[PBEsol] SrAlSnH (P3m1), (11-20) surface, 6.7 Å film (remark: doubtful): work function = 3.98 eV
[PW91] PtCu (P-6m2), (11-20) surface, 8.2 Å film: work function = 4.73 eV
[LDA] NbWGe2Si2, (100) thin film, approximately 12 Å thick, indexed in the ordered unit cell, with Hf on the outermost Ge sites: work function = 3.47 eV
[PBE] anti-CdI2-type Ti2O (P-3m1), (10-10) surface, 12.9 Å film: work function = 3.62 eV
[PBE] AgAl (R-3m), (0001) surface, 9.0 Å film: work function = 4.60 eV
[PBEsol] Fe, (110) film, about 14 Å thick, with Cu for the outermost Fe: work function = 4.83 eV
[PBE] (001) HfZr2CN2 surface (#71), thickness t = 9.8 Å: work function = 2.49 eV
[LDA] (110) RuNiAl2 surface (#123), thickness t = 4.2 Å: work function = 4.87 eV